First-principles data

a-SiO2 with OH:Si = 1:6 (Si36O75H6 cell), one H2O molecule, at the migration bottleneck of one glass model, inside a ring with 7 Si and 7 O members, centred 2.04 Å from the nearest atom before gas insertion, tightest contact 1.97 Å from guest H to host O by r2SCAN+rVV10 (remark: the glass is a bond-switching model) → diffusion jump length λ 5.5 Å, max. net displacement of a matrix atom in the diffusion jump 1.1 Å, single-jump E_a from the less stable side (coarser settings) 0.45 eV, ΔE‡ for that one hop from the deeper to the shallower site (coarser settings) 0.70 eV
intermediate formed when BCl3 undergoes gas-phase ligand exchange with AlH3 to yield BHCl2 and AlH2Cl, singlet state, old and new bonds both present by ωB97M-V//ωB97X-D3(BJ) (remark: not checked against measurements) → relative enthalpy at 298 K (vs. separated reactants) -97.6 kJ mol⁻¹
bare NiSi(010), in the setting Pnma, whose b is the shortest axis, Cl atom (bonded to Si of the surface) of reacted WOCl4 (split into Cl3OW (on Ni and Si) and Cl (on Si)), coverage 0.89 per nm² by RPBE ΔSCF on r2SCAN+rVV10 geometries (remark: its lab check passed, but had no case like this; the thin slab distorts; the surface is metastable, as it has a lower form; other products may be lower) → Cl 2p3/2 core-level binding energy relative to E_F (calibrated against one experimental peak) 198.46 eV
dissociative attachment process e + CClBrI → Cl⁻ + CBrI in the gas phase by PBE0-D3(BJ)//ωB97X-D3(BJ) (remark: not checked against measurements) → thermodynamic energy threshold E_thr at 0 K -0.28 eV